Computed values

With PBEsol, we obtain for tetragonal Sr2RhPt3Si4 (#115) a ΔEf of -0.96 eV atom⁻¹. With PBEsol, we obtain for orthorhombic Y4NiGa3 (#44) a ΔEf of -0.60 eV atom⁻¹. With PET-MAD-S 1.6 (machine-learned potential), we obtain for monoclinic WMo2Ge2Si4 (#12) a ΔEf of -0.26 eV atom⁻¹. Calculations on rhombohedral InGeSb (#160) with SOGGA yield a ΔEf of 0.07 eV atom⁻¹. Calculations on tetragonal MgNbPt2 (#123) with HSE06 (remark: doubtful: it includes the strain energy of another functional's geometry) yield a ΔEf of -0.88 eV atom⁻¹. With r2SCAN+rVV10, we obtain for trigonal ordered Cd0.125Zn0.875O (#156) (remark: doubtful: it includes the strain energy of another functional's geometry) a ΔEf of -1.62 eV atom⁻¹. Calculations on tetragonal In2Ru (#123) with OFR2 (remark: doubtful: it includes the strain energy of another functional's geometry) yield a ΔEf of -0.12 eV atom⁻¹. With vdW-DF-cx, we obtain for cubic MgZrPdZn (#216) a ΔEf of -0.50 eV atom⁻¹.